Simulation summary

Within ωB97M-V//ωB97X-D3(BJ), gaseous [CuH]2 (name: copper monohydride dimer) (remark: not checked against measurements) is found to have an adiabatic ionisation energy to the rearranged cation of 7.80 eV, an EA_v of 1.27 eV, an adiabatic electron affinity of 1.34 eV and a vertical detachment energy of the anion of 1.42 eV.
gaseous B(CH2tBu)Cl2 (name: dichloro(neopentyl)borane) was studied in r²SCAN-D4//ωB97X-D3(BJ), where its AIE equals 9.42 eV.
gaseous In(nBu) (name: butylindium) was studied in ωB97M-V//ωB97X-D3(BJ) (remark: not checked against measurements), where its AIE equals 6.86 eV.
Within ωB97M-V//ωB97X-D3(BJ), gaseous BH(NCO) (name: hydrido(isocyanato)boron) (remark: not checked against measurements) is found to have an AIE of 6.83 eV.
gaseous RuI2 (name: ruthenium diiodide) was studied in B2GP-PLYP-D3(BJ)//ωB97X-D3(BJ) (remark: not checked against measurements; a ground state's spin is unsure), where its AIE equals 8.59 eV.
gaseous HfCl2(OCH2CF3) (name: dichloro(2,2,2-trifluoroethoxo)hafnium) was studied in ωB97M-V//ωB97X-D3(BJ) (remark: not checked against measurements), where its adiabatic ionisation energy to the rearranged cation equals 6.64 eV.
Within PBE0-D3(BJ)//ωB97X-D3(BJ), gaseous ZrCl(OH)3 (name: chlorotrihydroxozirconium) (remark: not checked against measurements; a structure keeps a stray imaginary mode) is found to have an AIE of 10.27 eV.
gaseous MnI(CO)4 (name: tetracarbonyliodomanganese) was studied in B2GP-PLYP-D3(BJ)//ωB97X-D3(BJ) (remark: not checked against measurements; a ground state's spin is unsure), where its AIE equals 8.71 eV.
gaseous [GaBr3]2 (name: gallium tribromide dimer) was studied in PBE0-D3(BJ)//ωB97X-D3(BJ) (remark: not checked against measurements), where its AIE equals 9.37 eV, its EA_v equals 1.17 eV, its adiabatic electron affinity EA_ad (anion undergoes rearrangement) equals 2.51 eV and its anion VDE (rearranged anion structure) equals 4.67 eV.
gaseous AsMe(iPr) (name: isopropyl(methyl)arsenic) was studied in ωB97M-V//ωB97X-D3(BJ) (remark: not checked against measurements), where its AIE equals 7.32 eV.
gaseous Fe(C6H6) (name: (benzene)iron) was studied in CCSD(T)//ωB97X-D3(BJ) (remark: not checked against measurements; a structure keeps a stray imaginary mode), where its AIE equals 6.01 eV.
Within B2GP-PLYP-D3(BJ)//ωB97X-D3(BJ), gaseous VO2 (name: vanadium dioxide) (remark: this method's mean absolute error is over its lab check's limit; the double hybrid and the other functionals disagree) is found to have an AIE of 7.78 eV.
Within ωB97M-V//ωB97X-D3(BJ), gaseous (CH3)2CHNHC(N(CH3)2)NC(CH3)2 (remark: not checked against measurements) is found to have an AIE of 4.18 eV.
Within r²SCAN-D4//ωB97X-D3(BJ), gaseous CuF(dmap) (name: (1-dimethylamino-2-propoxo)fluorocopper) (remark: not checked against measurements; a ground state's spin is unsure; the ion is at best metastable) is found to have an AIE of 8.16 eV.
gaseous C4H3F4 (SMILES F[C]1CC(F)C1(F)F) was studied in ωB97M-V//ωB97X-D3(BJ) (remark: not checked against measurements), where its AIE equals 8.49 eV.
gaseous Hf(vinyl)(OMe)2 (name: dimethoxo(vinyl)hafnium) was studied in ωB97M-V//ωB97X-D3(BJ) (remark: not checked against measurements), where its AIE equals 5.71 eV.
gaseous C2F2 (name: difluoroacetylene) was studied in r²SCAN-D4//ωB97X-D3(BJ), where its AIE equals 10.65 eV.
gaseous Ge(OiPr) (name: isopropoxogermanium) was studied in ωB97M-V//ωB97X-D3(BJ) (remark: not checked against measurements), where its AIE equals 6.23 eV.
gaseous Co(NO) (name: nitrosylcobalt) was studied in PBE0-D3(BJ)//ωB97X-D3(BJ) (remark: not checked against measurements; the double hybrid and the other functionals disagree; a ground state's spin is unsure; lacks the spin-orbit correction), where its AIE equals 7.22 eV.
gaseous Zn(OiPr) (name: isopropoxozinc) was studied in ωB97M-V//ωB97X-D3(BJ) (remark: not checked against measurements; the ion is at best metastable), where its AIE equals 8.06 eV.
Within ωB97M-V//ωB97X-D3(BJ), gaseous Ir(NCMe) (name: (acetonitrile)iridium) (remark: not checked against measurements) is found to have an AIE of 6.70 eV.
Within PBE0-D3(BJ)//ωB97X-D3(BJ), gaseous AlMe2(NMe2) (name: (dimethylamido)dimethylaluminium) (remark: not checked against measurements) is found to have an AIE of 7.57 eV.
Within PBE0-D3(BJ)//ωB97X-D3(BJ), gaseous NbO (name: niobium monoxide) is found to have an AIE of 7.26 eV.
gaseous Cr(CO)5 (name: pentacarbonylchromium) was studied in PBE0-D3(BJ)//ωB97X-D3(BJ) (remark: a ground state's spin is unsure), where its AIE equals 7.98 eV.
Within ωB97M-V//ωB97X-D3(BJ), gaseous CF2Br (name: bromodifluoromethyl radical) is found to have an AIE of 8.26 eV.
gaseous InCl3(PH3) (name: trichloro(phosphine)indium) was studied in B2GP-PLYP-D3(BJ)//ωB97X-D3(BJ) (remark: not checked against measurements; DFT may falsely share the charge between the ion's pieces), where its adiabatic ionization energy (cation is a weakly bound complex of fragments) equals 9.66 eV.
Within r²SCAN-D4//ωB97X-D3(BJ), gaseous [CuCl]2 (name: copper monochloride dimer) (remark: not checked against measurements) is found to have an AIE of 8.32 eV, an EA_v of 1.07 eV, an adiabatic electron affinity EA_ad (anion undergoes rearrangement) of 2.00 eV and an anion VDE (rearranged anion structure) of 2.52 eV.
Within r²SCAN-D4//ωB97X-D3(BJ), gaseous SeMe(iPr) (name: isopropyl(methyl)selenium) (remark: not checked against measurements) is found to have an AIE of 7.91 eV.
Within r²SCAN-D4//ωB97X-D3(BJ), gaseous C2H5F (name: fluoroethane) is found to have an AIE of 11.11 eV.
Within ωB97M-V//ωB97X-D3(BJ), gaseous CClBrI2 (name: bromochlorodiiodomethane) (remark: not checked against measurements) is found to have an adiabatic ionisation energy to the rearranged cation of 9.19 eV, an EA_v of 1.02 eV, an adiabatic electron affinity of 1.83 eV and a vertical detachment energy of the anion of 2.80 eV.
gaseous CoO(OH) (name: hydroxooxocobalt) was studied in ωB97M-V//ωB97X-D3(BJ) (remark: not checked against measurements; a ground state's spin is unsure; spin-contaminated), where its AIE equals 10.45 eV.
gaseous GaHEt2 (name: diethylhydridogallium) was studied in PBE0-D3(BJ)//ωB97X-D3(BJ) (remark: not checked against measurements), where its AIE equals 8.15 eV.